Simulation summary

According to DFT-r2SCAN, the chromium cobalt arsenide CrCo7As24 [R-3] has a calculated band-gap energy of 0.0 eV. According to HSE06+D3, the zinc tin sulfide ZnSnS2 [Pnma] has a calculated minimum direct energy gap of 2.60 eV, a calculated SOC-corrected band gap of 2.12 eV, a theoretical density of 4.78 g cm⁻³ and a formation energy with respect to competing phases of 55 meV/atom. At the DFT-r2SCAN level, the (01-18) face of zirconium niobium carbide ZrNb3C4 [R-3m] shows a ΔE_ads of undissociated H2 at the r²SCAN level of -0.16 eV. According to DFT-HSE06, lanthanum heptatantalate [P-6c2] has a calculated minimum direct energy gap of 4.73 eV and a calculated SOC-corrected band gap of 4.59 eV. At the r2SCAN+U level, Ba2Fe2SiO7 [P2_1] shows an enthalpy of formation of -2.7 eV per atom. At the DFT-HSE06 level, molybdic anhydride [Cc] shows a calculated band-gap energy of 3.9 eV. As measured, MoO3 (Pnma) has an optical gap of 3.05 eV (direct edge, optical spectra). At the DFT-r2SCAN level, the cesium platinum hafnium telluride Cs2PtHfTe4 [P2/m] shows a mean atomic volume of 37 Å3/atom. At the r2SCAN+rVV10 level, La2IrSi3 [Fmmm] shows a magnetic moment of 0.0 Bohr magnetons per atom.